Calculated properties

r2SCAN+rVV10 run on monolayer of SiTe isostructural with SnS, in a form that is relaxed from a start with the two planes slid opposite ways, and the metals close together between the chalcogens, on the polar form's lattice (remark: not checked against measurements; the gap closes away from the polar form, so it's sensitive to the k-mesh; the gap closes, so it's sensitive to the k-mesh) finished: energy referenced to the polar state = -595.45 meV per 4-atom cell
LDA run on one monolayer of Sn2STe in the SnS structure type, oriented with Sn,S above and Sn,Te below, diagonal polar variant, own equilibrium lattice constants (remark: not checked against measurements; the gap closes away from the polar form, so it's sensitive to the k-mesh) finished: energy referenced to the polar state = 18.67 meV per 4-atom cell